Calculated properties

Within MPB, on r2SCAN with the gap of HSE06, tetragonal ZnBeSi2N4 [#82] is found to have a minimum wavelength for anomalous GVD in a waveguide of 510 nm.